Computed values

| crystal | case | method | remark | result |
|---|---|---|---|---|
| an O vacancy near the interface of amorphous SiO2 on monolayer MoS2 | 4.5 Å into the amorphous SiO2 from interface 1, total charge 0, reaction: Si-Si + a free H atom → Si• + H-Si, or a bridge of H | RPBE | one path at one site in one model; may include a change elsewhere in the stack; the start was held apart, and is no minimum; not checked against measurements | IS energy w.r.t. neutral site + H atom at infinite separation 0.27 eV |
| regular bond between Si and O near the interface of monoclinic HfO2(001) on non-crystalline SiO2 | 0.6 Å into the amorphous SiO2 from interface 1, total charge 0, reaction: Si-O + a free H atom → Si• + H-O | RPBE | one path at one site in one model; the bonds that change differ from those named; not checked against measurements | IS energy w.r.t. neutral site + H atom at infinite separation 0.09 eV; TS energy vs. the neutral site alone plus a free H atom 0.77 eV; final-state energy referenced to the neutral site and a free hydrogen atom -0.06 eV |